First-principles data

## AgGaTeS (Pna21), temperature: 900, bands: hse06, carriers: electrons, doping: 19
phonons at Γ and the response to a field (r2SCAN) results
ε_s (AMSET input): 10.7
effective polar-optical-phonon (POP) energy: 29 meV

## Na4SnGeBr2Cl6 (P1)
r2SCAN+rVV10 results
heat of formation: -1.56 eV atom⁻¹

## orthorhombic barium titanium oxide (BaTiO3) (#36)
r2SCAN, for one domain at 0 K results
absolute value of the piezoelectric charge constant d_33 along the c axis: 12.2 pC/N

## orange HgI2 (#137)
r2SCAN+rVV10 results
bulk modulus B: 14 GPa
lab value: HgI2 (tetragonal, P42/nmc): bulk modulus 15.08 GPa (293 K, adiabatic, Hill average of single-crystal elastic constants, ultrasonic pulse)